Calculated properties

Calculations on SrCa₂O₃ [P-3m1] (under 12 GPa) with DFT-r2SCAN yield a volume of 13.6 Å³ per atom.
Calculations on MgZn₂SSe₂ [I-4m2] with DFT-PBEsol yield a volume of 22.4 Å³ per atom.
Calculations on NaGaAsH [P3m1] with DFT (LDA) yield a calculated smallest direct gap of 1.113 eV.
Calculations on Zr₅C [R-3m] with DFT-PBEsol yield a density of 6.586 g/cm³, a mean distance to the nearest neighbour of 2.692 Å, a lattice constant a of 3.237 Å, a lattice constant c of 39.02 Å and a mean distance from the Zr site to its first shell of neighbours of 3.074 Å.
Calculations on Ni₅Au [P4/mmm] with EAM (force field) (remark: without LO-TO splitting) yield a highest zone-center phonon of 292 cm⁻¹.
Calculations on LiLaS₂ [P-3m1] with DFT-r2SCAN (remark: doubtful) yield a hole mass (harmonic mean over directions) of 0.802 m_e.
With LDA+U, we obtain for CsFeF6 [R-3m] (on the lattice of CsOsF6) a largest spin moment on one atom of 2.644 μB.
Calculations on Mg₄RhAu [P4/mmm] (lattice parameters set to Mg₄RhCu values) with DFT-r2SCAN yield a resistivity times mean free path, ρλ (along c) of 18.54 10⁻¹⁶ Ω m².